Formula, System, Theory, Remark, Result
A-type lanthanum sesquioxide, "complex of an oxygen interstitial and an oxygen interstitial, charge -2, on the O site with 6 La at 2.73 Å", r²SCAN, -, Bader charge of La (one atom 4.2 Å from the defect's centre) 2.06 e; Bader charge of La (one atom 4.3 Å from the defect's centre) 2.09 e; Bader charge of La (one atom 4.7 Å from the defect's centre) 2.06 e; Bader charge of O (one atom 4.8 Å from the defect's centre) -1.35 e; Bader charge of La (one atom 4.9 Å from the defect's centre) 2.08 e; Bader charge of La (one atom 6.1 Å from the defect's centre) 2.06 e
interstitial La in amorphous Na₂Si₂O₅, "charge +3, mean over cells", r²SCAN, a learned potential made the glass, Bader charge of La (at the start of migration) 2.24 e; net spin moment (at the start of migration) 0.0 μB; distance from La to its nearest atom (at the start of migration) 2.37 Å; strain energy of the glass (at the start of migration) 6.43 eV